r²SCAN+U predicts that V<sub>2</sub>CrO<sub>5</sub> (space group Cc, monoclinic) has a volume per atom of 10.2 Å^3/atom.

HSEsol predicts that TiUNa<sub>2</sub>O<sub>6</sub> (space group P2<sub>1</sub>/c, monoclinic) has a volume per atom of 11.8 Å^3/atom.

r²SCAN+rVV10 gives IrHg<sub>7</sub>Cu<sub>16</sub>Si<sub>8</sub>Te<sub>24</sub>S<sub>8</sub> (space group Cm, monoclinic) a volume per atom of 24.9 Å^3/atom.

r²SCAN gives SnNi<sub>6</sub>Cr (space group P-6m2, hexagonal) a volume per atom of 11.8 Å^3/atom.